Computed values

DD-PBE0 on HSE06 geometries run on bixbyite In2O3 [Ia-3], P dopant on an O site, charge +2, spin 1/2, about C1 symmetry, nucleus: In with 5 O at 2.09 to 2.22 Å and 1 P at 2.64 Å, 2.64 Å from the atom with the most spin (remark: this charge is never the stable one; the isotropic part lacks core polarization) finished: isotropic part of the ¹¹⁵In hyperfine interaction = 44.9 MHz, b(¹¹⁵In) (A∥ = a + 2b) = 14.5 MHz